{"compound": "near-interface O interstitial in Al2O3/Ge(001)", "system": "0.5 Å into the Ge from interface 2, the lower (001) face of Ge against Al2O3, bonded to 3 Ge at charge 0, bonded to 1 Al + 2 Ge at charge -2", "method": "r²SCAN", "remark": "one site in one model; includes a wider rearrangement of the stack; the defect moves or rebonds away from this site; not converged with the cell's size; its depth differs with its charge; the same calculation in HSE06 missed its lab check", "effective Hubbard correlation energy U of the defect at charge -1 [eV]": -0.10}
{"compound": "an O vacancy near the interface of SiO2 on the polar faces of 4H-SiC (model 3)", "system": "5.3 Å into the amorphous SiO2 from interface 1, the Si face, (0001), of 4H-SiC against SiO2, at a site bonded to 2 Si", "method": "TASK", "remark": "one site in one model; not converged with the cell's size; the same calculation in HSE06 missed its lab check", "effective Hubbard correlation energy U of the defect at charge +1 [eV]": -1.81}
{"compound": "a Ga vacancy near the interface of HfO2 on GaN(0001)", "system": "3.5 Å into the GaN from interface 1, the Ga face, (0001), of GaN against HfO2, at a site bonded to 4 N", "method": "HSE", "remark": "one site in one model; the defect moves or rebonds away from this site; includes a wider rearrangement of the stack; not converged with the cell's size; an unsure charge correction; this method missed its lab check", "effective Hubbard correlation energy U of the defect at charge +3 [eV]": 1.08}
{"compound": "H interstitial near the a-SiO2/β-Ga2O3(010) interface", "system": "0.6 Å deep in the amorphous SiO2 measured from interface #2, number of bonds: 1 to O for charge +1 e, 1 to Ga for charge -1 e", "method": "HISS", "remark": "one site in one model; the same calculation in HSE06 missed its lab check", "effective Hubbard correlation energy U of the defect at charge 0 [eV]": -5.00}
{"compound": "H_i near the Si3N4/GaN interface, both polar faces of GaN", "system": "GaN side of interface 1 ((0001) Ga face, adjoining Si3N4), distance 2.3 Å, bonded neighbors 1 N for charge +1 and 2 Ga for charge -1", "method": "TASK", "remark": "one site in one model; the same calculation in HSE06 missed its lab check", "effective Hubbard correlation energy U of the defect at charge 0 [eV]": -2.09}
{"compound": "In on Hf's site near the interface of amorphous HfO2 on amorphous InGaZnO4", "system": "0.4 Å into the amorphous HfO2 from interface 1, at a site bonded to 6 O", "method": "HISS", "remark": "one site in one model; includes a wider rearrangement of the stack; involves a charge at which the stack's own anions bond to each other; not converged with the cell's size; the same calculation in HSE06 missed its lab check", "effective Hubbard correlation energy U of the defect at charge 0 [eV]": -1.14}
{"compound": "V_Si near the interface of HfO2/SiO2 on Si(110)", "system": "6.5 Å into the Si from interface 4, the lower (110) face of Si against SiO2, at a site bonded to 4 Si", "method": "HSE", "remark": "one site in one model; a nearby site is lower; a lower state of another sort isn't counted; this method missed its lab check", "effective Hubbard correlation energy U of the defect at charge +1 [eV]": 0.22, "effective Hubbard correlation energy U of the defect at charge 0 [eV]": 0.65, "effective Hubbard correlation energy U of the defect at charge -1 [eV]": 0.18}
{"compound": "single aluminum vacancy near the interface of fully strained Al0.5Ga0.5N on (0001)-oriented GaN", "system": "1.6 Å into Al0.5Ga0.5N off interface 1, where GaN presents its Ga face (0001) to Al0.5Ga0.5N, 4×N coordination", "method": "HSE", "remark": "one site in one model; the defect moves or rebonds away from this site; a broken-symmetry spin state; this method missed its lab check", "effective Hubbard correlation energy U of the defect at charge +2 [eV]": -0.14, "effective Hubbard correlation energy U of the defect at charge +1 [eV]": -0.21}
{"compound": "an O vacancy near the interface of nitrided SiO2 on Si0.75Ge0.25(110) strained to Si", "system": "3.4 Å into the amorphous SiO2 from interface 1, at a site bonded to 2 Si", "method": "r²SCAN", "remark": "one site in one model; the same calculation in HSE06 missed its lab check", "effective Hubbard correlation energy U of the defect at charge +1 [eV]": -1.53}
{"compound": "extra O atom at an interstitial site near the amorphous ZrO2/amorphous Al2O3 interface", "system": "depth 4.3 Å in amorphous ZrO2 measured from interface 1, bonds to 1 O and 2 Zr in the +2 charge state and to 3 Zr in the -2 state", "method": "HISS", "remark": "one site in one model; includes a wider rearrangement of the stack; the defect moves or rebonds away from this site; its depth differs with its charge; the same calculation in HSE06 missed its lab check", "effective Hubbard correlation energy U of the defect at charge +1 [eV]": 0.02}
{"compound": "O_i in amorphous InGaZnO4 generated with a cooling rate of 270 K/ps", "system": "at a site where it rests at charge 0 as a peroxide ion, with O bonded to Zn at 2.01 Å, Zn at 2.05 Å, In at 2.34 Å, and O bonded to Zn at 2.06 Å, Ga at 2.14 Å", "method": "HSE06 (relaxed in HSE06)", "remark": "a learned potential made the glass; not checked against measurements, and a related check on crystals missed; one site in one model; includes a lasting rearrangement of the glass; a lower form of another sort isn't counted", "effective correlation energy U [eV]": -0.98}
{"compound": "N vacancy near the SiO2/polar-GaN interfaces", "system": "d = 5.9 Å from interface 2 into GaN, (000-1) N-face of GaN abutting SiO2, NN: 4 Ga", "method": "HSE", "remark": "one site in one model; this method missed its lab check", "effective Hubbard correlation energy U of the defect at charge +1 [eV]": 2.50}
{"compound": "oxygen vacancy near the a-HfO2/a-Al2O3 interface", "system": "distance to interface 1 = 0.1 Å, in a-Al2O3, nearest neighbors 1 × Al, 2 × Hf", "method": "TASK", "remark": "one site in one model; the same calculation in HSE06 missed its lab check", "effective Hubbard correlation energy U of the defect at charge -1 [eV]": 0.69}
{"compound": "interstitial H near the interface of HfO2 on GaAs(110)", "system": "1.9 Å into the GaAs from interface 2, the lower (110) face of GaAs against HfO2, bonded to 1 As + 1 Ga at charge +1, bonded to 1 Ga at charge -1", "method": "HSE", "remark": "one site in one model; includes a wider rearrangement of the stack; not converged with the cell's size; its depth differs with its charge; this method missed its lab check", "effective Hubbard correlation energy U of the defect at charge 0 [eV]": -1.02}
{"compound": "missing In atom near the HfO2/InAs(001) interface, In-terminated on the InAs side", "system": "6.7 Å into the InAs from interface 2, the lower cation-terminated (001) face of InAs against HfO2, at a site bonded to 4 As", "method": "HISS", "remark": "one site in one model; the defect moves or rebonds away from this site; the same calculation in HSE06 missed its lab check", "effective Hubbard correlation energy U of the defect at charge +2 [eV]": -0.76, "effective Hubbard correlation energy U of the defect at charge +1 [eV]": 1.08}
{"compound": "substitutional N on the O site near the interface of Al2SiO5 on GaN(0001)", "system": "a-Al2SiO5 on Ga-face GaN(0001), interface 1, 0.8 Å into the a-Al2SiO5, 2 Al + 1 Ga neighbours", "method": "HSE", "remark": "one site in one model; not converged with the cell's size; this method missed its lab check", "effective Hubbard correlation energy U of the defect at charge +2 [eV]": 1.95, "effective Hubbard correlation energy U of the defect at charge +1 [eV]": -0.95, "effective Hubbard correlation energy U of the defect at charge 0 [eV]": 1.36}